amorphous In-Ga-Zn oxide (In:Ga:Zn = 3:1:1), In atom (bonded to 5 O; 3.46 Å from the defect) at an O vacancy (charge +2; the missing O was bonded to 2 In and 1 Zn; nearest metals In at 2.6 Å, In at 2.6 Å, Zn at 2.9 Å, Ga at 3.1 Å and In at 3.5 Å) by r2SCAN (remark: not checked against measurements; a learned potential made the glass; includes a lasting rearrangement of the glass; without the cell's charged background, about 0.2 eV higher per unit of positive charge; with the core hole its sign may differ) => initial-state In 1s binding-energy shift (relative to its element's mean in the defect-free film) 0.12 eV, initial-state In 1s binding-energy shift (relative to the same atom without the defect) -0.16 eV
non-crystalline In–Ga–Zn oxide with [In]:[Ga]:[Zn] = 10:1:1, In atom (with a share of the trapped electrons; neighbours O at 2.19, 2.23, 2.27, 2.34 and 2.53 Å; nearest metal In at 2.77 Å; 3.47 Å from the defect) at interstitial H (charge -1; as a hydroxyl; nearest metals In at 2.5 Å, In at 2.6 Å, In at 2.8 Å, In at 2.8 Å and Zn at 3.4 Å) by r2SCAN (remark: not checked against measurements; a learned potential made the glass; it may ionize in a larger cell; metals trap two of the electrons, and in HSE06 such forms are almost never as stable as charge +1; without the cell's charged background, about 0.2 eV higher per unit of positive charge; with the core hole its sign may differ) => initial-state In 1s binding-energy shift (relative to its element's mean in the defect-free film) 0.41 eV, initial-state In 1s binding-energy shift (relative to the same atom without the defect) 0.03 eV
non-crystalline In–Ga–Zn oxide with [In]:[Ga]:[Zn] = 1:1:2, In atom (bonded to 4 O; to 5 O without the defect; 2.13 Å from the defect) at an O vacancy (charge 0; the missing O was bonded to 2 In and 2 Zn; nearest metals Zn at 1.7 Å, In at 2.0 Å, In at 2.1 Å, Zn at 2.4 Å and In at 3.2 Å) by r2SCAN (remark: not checked against measurements; a learned potential made the glass; with the core hole its sign may differ) => initial-state In 1s binding-energy shift (relative to its element's mean in the defect-free film) 0.75 eV, initial-state In 1s binding-energy shift (relative to the same atom without the defect) 0.27 eV
amorphous indium-gallium oxide (3:1 In:Ga), In atom (bonded to 5 O and 1 H; to 6 O without the defect; 1.97 Å from the defect) at an O vacancy holding one H (charge -1; as H on metal; the missing O was bonded to 2 In and 2 Ga; nearest metals Ga at 2.0 Å, In at 2.2 Å, In at 2.4 Å, Ga at 2.5 Å and Ga at 3.3 Å) by r2SCAN (remark: not checked against measurements; a learned potential made the glass; it may ionize in a larger cell; metals trap two of the electrons, and in HSE06 such forms are almost never as stable as charge +1; includes a lasting rearrangement of the glass; without the cell's charged background, about 0.2 eV higher per unit of positive charge; with the core hole its sign may differ) => initial-state In 1s binding-energy shift (relative to its element's mean in the defect-free film) 0.16 eV, initial-state In 1s binding-energy shift (relative to the same atom without the defect) 0.30 eV
low-density amorphous InGaZnO4 (5.24 g/cm³), In atom (bonded to 5 O; 3.81 Å from the defect) at interstitial H (charge -1; as H on metal; nearest metals Ga at 1.6 Å, In at 2.0 Å, Ga at 2.9 Å, Ga at 3.1 Å and Ga at 3.1 Å) by r2SCAN (remark: not checked against measurements; a learned potential made the glass; usually not the lowest form at this charge; without the cell's charged background, about 0.2 eV higher per unit of positive charge; with the core hole its sign may differ) => initial-state In 1s binding-energy shift (relative to its element's mean in the defect-free film) -0.07 eV, initial-state In 1s binding-energy shift (relative to the same atom without the defect) -0.12 eV
amorphous In-Ga-Zn oxide (In:Ga:Zn = 2:1:2), In atom (with a share of the trapped electrons; neighbours O at 2.15, 2.18, 2.19, 2.24 and 2.41 Å; nearest metal Ga at 2.73 Å; 1.94 Å from the defect) at an O vacancy (charge 0; the missing O was bonded to 1 In and 2 Ga; nearest metals Ga at 1.2 Å, In at 1.9 Å, Ga at 2.1 Å, Ga at 3.3 Å and Zn at 3.4 Å) by r2SCAN (remark: not checked against measurements; a learned potential made the glass; it may ionize in a larger cell; with the core hole its sign may differ) => initial-state In 1s binding-energy shift (relative to its element's mean in the defect-free film) -0.09 eV, initial-state In 1s binding-energy shift (relative to the same atom without the defect) 0.30 eV
amorphous indium-zinc oxide (5:1 In:Zn), In atom (bonded to 5 O; 2.72 Å from the defect) at interstitial H (charge +1; as a hydroxyl; nearest metals In at 2.5 Å, In at 2.6 Å, In at 2.7 Å, In at 2.9 Å and In at 3.0 Å) by r2SCAN (remark: not checked against measurements; a learned potential made the glass; without the cell's charged background, about 0.2 eV higher per unit of positive charge; with the core hole its sign may differ) => initial-state In 1s binding-energy shift (relative to its element's mean in the defect-free film) 0.40 eV, initial-state In 1s binding-energy shift (relative to the same atom without the defect) -0.01 eV
amorphous indium-gallium oxide (2:1 In:Ga), In atom (bonded to 5 O; 3.15 Å from the defect) at an O vacancy holding two H (charge +2; as one H on metal and a hydroxyl; the missing O was bonded to 3 In and 1 Ga; nearest metals In at 2.1 Å, Ga at 2.1 Å, In at 2.4 Å, In at 2.6 Å and In at 3.3 Å) by r2SCAN (remark: not checked against measurements; a learned potential made the glass; without the cell's charged background, about 0.2 eV higher per unit of positive charge; with the core hole its sign may differ) => initial-state In 1s binding-energy shift (relative to its element's mean in the defect-free film) -0.06 eV, initial-state In 1s binding-energy shift (relative to the same atom without the defect) 0.07 eV
non-crystalline In–Ga–Zn oxide with [In]:[Ga]:[Zn] = 2:1:1, In atom (with a share of the trapped electrons; neighbours O at 2.15 and 2.55 Å; H at 2.34 Å; nearest metal Zn at 2.95 Å; 2.34 Å from the defect) at an O vacancy holding one H (charge -1; as H on metal; the missing O was bonded to 1 In, 1 Ga and 1 Zn; nearest metals In at 2.2 Å, In at 2.6 Å, Ga at 3.3 Å, Zn at 3.6 Å and Ga at 3.8 Å) by r2SCAN (remark: not checked against measurements; a learned potential made the glass; it may ionize in a larger cell; metals trap two of the electrons, and in HSE06 such forms are almost never as stable as charge +1; includes a lasting rearrangement of the glass; without the cell's charged background, about 0.2 eV higher per unit of positive charge; with the core hole its sign may differ) => initial-state In 1s binding-energy shift (relative to its element's mean in the defect-free film) 0.03 eV, initial-state In 1s binding-energy shift (relative to the same atom without the defect) 0.54 eV
non-crystalline In–Ga–Zn oxide with [In]:[Ga]:[Zn] = 1:2:1, In atom (bonded to 5 O and 1 H; to 6 O without the defect; 2.05 Å from the defect) at an O vacancy holding one H (charge -1; as H on metal; the missing O was bonded to 2 In and 1 Ga; nearest metals Ga at 1.6 Å, In at 1.9 Å, In at 2.3 Å, In at 3.2 Å and Zn at 3.3 Å) by r2SCAN (remark: not checked against measurements; a learned potential made the glass; metals trap two of the electrons, and in HSE06 such forms are almost never as stable as charge +1; without the cell's charged background, about 0.2 eV higher per unit of positive charge; with the core hole its sign may differ) => initial-state In 1s binding-energy shift (relative to its element's mean in the defect-free film) -0.12 eV, initial-state In 1s binding-energy shift (relative to the same atom without the defect) 0.62 eV
In2O3 in the amorphous phase, In atom (bonded to 5 O; to 6 O without the defect; 3.74 Å from the defect) at interstitial H (charge -1; as a hydroxyl; nearest metals In at 2.6 Å, In at 2.7 Å, In at 2.7 Å, In at 2.8 Å and In at 2.9 Å) by r2SCAN (remark: not checked against measurements; a learned potential made the glass; it may ionize in a larger cell; metals trap two of the electrons, and in HSE06 such forms are almost never as stable as charge +1; without the cell's charged background, about 0.2 eV higher per unit of positive charge; with the core hole its sign may differ) => initial-state In 1s binding-energy shift (relative to its element's mean in the defect-free film) 0.24 eV, initial-state In 1s binding-energy shift (relative to the same atom without the defect) 0.13 eV
non-crystalline In–Ga–Zn oxide with [In]:[Ga]:[Zn] = 5:1:6, In atom (bonded to 5 O; 3.97 Å from the defect) at an O vacancy holding one H (charge +1; as H on metal; the missing O was bonded to 3 In; nearest metals In at 2.1 Å, In at 2.3 Å, In at 2.6 Å, In at 2.9 Å and In at 3.3 Å) by r2SCAN (remark: not checked against measurements; a learned potential made the glass; without the cell's charged background, about 0.2 eV higher per unit of positive charge; with the core hole its sign may differ) => initial-state In 1s binding-energy shift (relative to its element's mean in the defect-free film) 0.17 eV, initial-state In 1s binding-energy shift (relative to the same atom without the defect) 0.12 eV
amorphous indium-zinc oxide (1:3 In:Zn), In atom (bonded to 4 O; 3.05 Å from the defect) at interstitial H (charge -1; as H on metal; nearest metals Zn at 1.7 Å, Zn at 1.7 Å, Zn at 2.6 Å, In at 3.0 Å and Zn at 3.1 Å) by r2SCAN (remark: not checked against measurements; a learned potential made the glass; usually not the lowest form at this charge; includes a lasting rearrangement of the glass; without the cell's charged background, about 0.2 eV higher per unit of positive charge; with the core hole its sign may differ) => initial-state In 1s binding-energy shift (relative to its element's mean in the defect-free film) 0.43 eV, initial-state In 1s binding-energy shift (relative to the same atom without the defect) 0.14 eV
amorphous In-Ga-Zn oxide (In:Ga:Zn = 2:3:1), In atom (bonded to 6 O; 2.87 Å from the defect) at interstitial H (charge -1; as a hydroxyl; nearest metals Ga at 2.5 Å, Ga at 2.6 Å, Ga at 2.6 Å, In at 2.9 Å and In at 2.9 Å) by r2SCAN (remark: not checked against measurements; a learned potential made the glass; it may ionize in a larger cell; metals trap two of the electrons, and in HSE06 such forms are almost never as stable as charge +1; without the cell's charged background, about 0.2 eV higher per unit of positive charge; with the core hole its sign may differ) => initial-state In 1s binding-energy shift (relative to its element's mean in the defect-free film) -0.32 eV, initial-state In 1s binding-energy shift (relative to the same atom without the defect) -0.01 eV
non-crystalline In–Ga–Zn oxide with [In]:[Ga]:[Zn] = 4:1:1, In atom (with a share of the trapped electrons; neighbours O at 2.25, 2.25, 2.30 and 2.39 Å; nearest metal In at 3.01 Å; 3.86 Å from the defect) at interstitial H (charge -1; as a hydroxyl; nearest metals Ga at 2.5 Å, Zn at 2.7 Å, In at 2.7 Å, Zn at 3.1 Å and In at 3.2 Å) by r2SCAN (remark: not checked against measurements; a learned potential made the glass; it may ionize in a larger cell; metals trap two of the electrons, and in HSE06 such forms are almost never as stable as charge +1; without the cell's charged background, about 0.2 eV higher per unit of positive charge; with the core hole its sign may differ) => initial-state In 1s binding-energy shift (relative to its element's mean in the defect-free film) 0.42 eV, initial-state In 1s binding-energy shift (relative to the same atom without the defect) 0.17 eV
amorphous indium-gallium oxide (1:1 In:Ga), In atom (bonded to 4 O; 3.15 Å from the defect) at an O vacancy (charge 0; the missing O was bonded to 3 In and 1 Ga; nearest metals Ga at 1.7 Å, In at 2.0 Å, In at 2.5 Å, In at 2.7 Å and In at 3.2 Å) by r2SCAN (remark: not checked against measurements; a learned potential made the glass; it may ionize in a larger cell; with the core hole its sign may differ) => initial-state In 1s binding-energy shift (relative to its element's mean in the defect-free film) 0.27 eV, initial-state In 1s binding-energy shift (relative to the same atom without the defect) 0.04 eV
non-crystalline In–Ga–Zn oxide with [In]:[Ga]:[Zn] = 4:2:3, In atom (bonded to 5 O; 2.97 Å from the defect) at an O vacancy (charge 0; the missing O was bonded to 1 In, 1 Ga and 1 Zn; nearest metals Ga at 1.6 Å, Zn at 1.7 Å, In at 2.3 Å, In at 3.0 Å and Zn at 3.1 Å) by r2SCAN (remark: not checked against measurements; a learned potential made the glass; with the core hole its sign may differ) => initial-state In 1s binding-energy shift (relative to its element's mean in the defect-free film) -0.27 eV, initial-state In 1s binding-energy shift (relative to the same atom without the defect) 0.07 eV
amorphous In-Ga oxide (In:Ga = 1:2), In atom (bonded to 6 O; 2.50 Å from the defect) at interstitial H (charge +1; as a hydroxyl; nearest metals Ga at 2.4 Å, In at 2.5 Å, Ga at 2.6 Å, In at 2.7 Å and Ga at 2.8 Å) by r2SCAN (remark: not checked against measurements; a learned potential made the glass; without the cell's charged background, about 0.2 eV higher per unit of positive charge; with the core hole its sign may differ) => initial-state In 1s binding-energy shift (relative to its element's mean in the defect-free film) 0.44 eV, initial-state In 1s binding-energy shift (relative to the same atom without the defect) -0.07 eV
non-crystalline In–Ga–Zn oxide with [In]:[Ga]:[Zn] = 1:1:4, In atom (bonded to 6 O; 3.52 Å from the defect) at an O vacancy holding one H (charge +1; as H on metal; the missing O was bonded to 1 In, 1 Ga and 1 Zn; nearest metals In at 1.8 Å, Zn at 2.5 Å, Ga at 2.6 Å, In at 3.2 Å and Zn at 3.4 Å) by r2SCAN (remark: not checked against measurements; a learned potential made the glass; without the cell's charged background, about 0.2 eV higher per unit of positive charge; with the core hole its sign may differ) => initial-state In 1s binding-energy shift (relative to its element's mean in the defect-free film) 0.05 eV, initial-state In 1s binding-energy shift (relative to the same atom without the defect) 0.17 eV
non-crystalline In–Ga–Zn oxide with [In]:[Ga]:[Zn] = 1:3:2, In atom (bonded to 6 O; 3.61 Å from the defect) at an O vacancy holding two H (charge +2; as one H on metal and a hydroxyl; the missing O was bonded to 2 In, 1 Ga and 1 Zn; nearest metals Ga at 1.7 Å, In at 2.2 Å, Zn at 2.6 Å, In at 2.7 Å and Ga at 3.7 Å) by r2SCAN (remark: not checked against measurements; a learned potential made the glass; without the cell's charged background, about 0.2 eV higher per unit of positive charge; with the core hole its sign may differ) => initial-state In 1s binding-energy shift (relative to its element's mean in the defect-free film) 0.01 eV, initial-state In 1s binding-energy shift (relative to the same atom without the defect) 0.01 eV
amorphous In-Ga-Zn oxide (In:Ga:Zn = 3:1:2), In atom (neighbours O at 2.11, 2.14, 2.15, 2.22, 2.31 and 2.44 Å; nearest metal Ga at 3.03 Å; 2.78 Å from the defect) at interstitial H (charge +1; as a hydroxyl; nearest metals In at 2.6 Å, In at 2.7 Å, In at 2.8 Å, Ga at 2.8 Å and In at 2.9 Å) by r2SCAN (remark: not checked against measurements; a learned potential made the glass; without the cell's charged background, about 0.2 eV higher per unit of positive charge; with the core hole its sign may differ) => initial-state In 1s binding-energy shift (relative to its element's mean in the defect-free film) 0.32 eV, initial-state In 1s binding-energy shift (relative to the same atom without the defect) 0.40 eV
amorphous indium-zinc oxide (1:2 In:Zn), In atom (bonded to 5 O; 2.71 Å from the defect) at interstitial H (charge +1; as a hydroxyl; nearest metals Zn at 2.5 Å, In at 2.5 Å, In at 2.7 Å, In at 2.7 Å and In at 2.8 Å) by r2SCAN (remark: not checked against measurements; a learned potential made the glass; without the cell's charged background, about 0.2 eV higher per unit of positive charge; with the core hole its sign may differ) => initial-state In 1s binding-energy shift (relative to its element's mean in the defect-free film) 0.38 eV, initial-state In 1s binding-energy shift (relative to the same atom without the defect) 0.13 eV
amorphous In-Zn oxide (In:Zn = 2:1), In atom (bonded to 4 O and 1 H; to 5 O without the defect; 1.88 Å from the defect) at an O vacancy holding two H (charge 0; as two H on metals; the missing O was bonded to 2 In and 2 Zn; nearest metals In at 2.1 Å, Zn at 2.2 Å, Zn at 2.3 Å, In at 2.3 Å and Zn at 3.3 Å) by r2SCAN (remark: not checked against measurements; a learned potential made the glass; with the core hole its sign may differ) => initial-state In 1s binding-energy shift (relative to its element's mean in the defect-free film) 0.12 eV, initial-state In 1s binding-energy shift (relative to the same atom without the defect) 0.26 eV